DFT results

Within r²SCAN, Ba<sub>2</sub>P<sub>2</sub>TeO<sub>9</sub> (space group P-1) is found to have an averaged Ba self-IFC of 98 N/m, an averaged P self-IFC of 990 N/m, an averaged Te self-IFC of 375 N/m and an averaged O self-IFC of 300 N/m.
Within r²SCAN+rVV10, MgSiS<sub>3</sub> (space group P2<sub>1</sub>/m) (absolute temperature 300 K) is found to have a lattice thermal conductivity of 5.9 W/(m·K), a monoisotopic lattice thermal conductivity of 5.9 W/(m·K), a phonon thermal conductivity for a grain size of 100 nm of 4.2 W/(m·K), a phononic thermal diffusivity of 3.6 mm²/s, a volumetric heat capacity at constant volume of 1.64 MJ/(m³ K) and an anharmonic phonon linewidth as a percentage of phonon frequency (weighted by heat capacity) of 2.2.